With transition-state theory on optB88-vdW//r²SCAN+rVV10, we obtain for the reaction [C5H7O2]* + AlMe2(OiPr) → Me* + [C5H7O2]AlMe(OiPr)* (AlMe2(OiPr) = isopropoxodimethylaluminium) at a full inhibitor layer of acetylacetone (enol) (bound by Hacac → C5H7O2* + ½ H2; 2.7 per nm²) on clean copper (111) surface (at a gas pressure of 10 Pa, in a 1.48 nm² simulation cell) (remark: not checked against measurements; from a constrained structure, not a true saddle; with estimated vibrations) an Arrhenius activation energy referenced to the adsorbed state at 250 °C of 0.11 eV, a log10[k(250 °C)/s⁻¹] for the adsorbed precursor state reacting of 12.0 and a log10 of the reaction probability per impingement at T = 250 °C of 0.0.
Calculations on a surface Hf atom (bonded to 6 O, and to O of the adsorbate; 1.6 Å below the adsorbate-free surface's top heavy atom) beside reacted acetic acid (split into C2H3O2 (on Hf) and H (on N)) on aminated m-HfO₂(001) surface with bridging NH₂ and bridging OH coverages of 3.8 and 3.8 nm⁻², respectively (adsorption density 0.95 nm⁻²) with PBEsol ΔSCF on r²SCAN+rVV10 geometries (remark: its lab check passed, but had no case like this; the surface is metastable, as it has a lower form; other products may be lower; less sure for a transition metal in a compound) yield a binding energy offset of the hafnium 4f7/2 photoemission peak from the substrate's own peak of 0.14 eV.